Computed values

Calculations on Al2SiO5 [Cmcm] with PBEsol yield a relative energy vs. the P1̄ polymorph of 78.04 meV per atom.

Calculations on IrCu [R3̄m, #166] with revTPSS (remark: doubtful: it includes the strain energy of another functional's geometry) yield a relative energy vs. the P1̄ polymorph of -398.3 meV per atom.

With PBE+D3(BJ), we obtain for AgAl₃ [Pm3̄m, #221] (remark: doubtful: it includes the strain energy of another functional's geometry) a relative energy vs. the P1̄ polymorph of 52.48 meV per atom.